{"compound": "neutral Si atom interacting with a neutral Mn atom in vacuum", "system": "lowest-energy state found, classical scattering from the repulsive branch, Si incident on Mn at rest, as a function of laboratory energy", "method": "scalar-relativistic r2SCAN", "remark": "not checked against measurements", "S_n(E = 151 eV) [eV Å²]": 201, "S_n(E = 453 eV) [eV Å²]": 360, "S_n(E = 1511 eV) [eV Å²]": 564, "S_n(E = 4534 eV) [eV Å²]": 765}
{"compound": "gas-phase reaction SiCl(CH3)3 + SiH3OH → Si(CH3)3(OSiH3) + HCl", "system": "second reactant: a molecular model of a lone silanol, in its smallest model; surface modeled: silica", "method": "ωB97X-D3(BJ)", "entropy change of the reaction at 298 K and 1 bar [J/(mol K)]": -4.1, "ZPE correction to ΔH_rxn [kJ mol⁻¹]": -8.4}